DFT results

- monoclinic HfO₂ (space group P2₁/c), Zr–N defect pair (Zr_Hf–Nᵢ), charge 0, spin 1/2, about C1 symmetry, nucleus: O with 1 Zr at 2.05 Å and 2 Hf at 2.06 to 2.10 Å, 3.67 Å from the atom with the most spin: HSE (remark: this charge is never the stable one) ¹⁷O isotropic hyperfine coupling constant -2.45 MHz, A_dip(¹⁷O) (A∥ = A_iso + 2A_dip) -1.59 MHz, ¹⁷O quadrupole coupling constant -0.95 MHz, electric field gradient asymmetry parameter 0.61, integrated spin magnetization in the atom's Voronoi volume 0.008 electrons, PAW-sphere p spin population of the atom 0.007 electrons
- α-Al₂O₃ (space group R3̄c), Ca dopant on an Al site (Ca_Al), charge +1, spin 1, about C1 symmetry, nucleus: O with 3 Al at 1.86 to 1.95 Å, 1 O at 2.14 Å and 1 Ca at 2.16 Å, 2.14 Å from the atom with the most spin: r²SCAN on HSE06 geometries (remark: in a test radical the isotropic part was over 25% off the all-electron value) ¹⁷O isotropic hyperfine coupling constant -39.7 MHz, A_dip(¹⁷O) (A∥ = A_iso + 2A_dip) -33.9 MHz
- baddeleyite (ZrO₂), Os dopant on a Zr site (Os_Zr), charge 0, spin 1, about C1 symmetry, nucleus: O with 1 Os at 2.04 Å and 2 Zr at 2.11 to 2.18 Å, 2.04 Å from the atom with the most spin: PBEsol on HSE06 geometries ¹⁷O isotropic hyperfine coupling constant -0.43 MHz, A_dip(¹⁷O) (A∥ = A_iso + 2A_dip) -5.12 MHz, ¹⁷O quadrupole coupling constant -4.33 MHz, integrated spin magnetization in the atom's Voronoi volume 0.075 electrons